Simulation summary

PBEsol run on Ag₆CuNiIn₄ (Cm) finished: mean interatomic distance between copper and its 12 nearest neighbouring atoms = 2.881 angstrom, mean interatomic distance between nickel and its 12 nearest neighbouring atoms = 2.873 angstrom
r2SCAN run on Co₉CuPd₂ (Immm) finished: mean interatomic distance between copper and its 12 nearest neighbouring atoms = 2.514 angstrom
r2SCAN run on Ti₆CdCu₂ (Fmmm) finished: mean interatomic distance between copper and its 12 nearest neighbouring atoms = 2.831 angstrom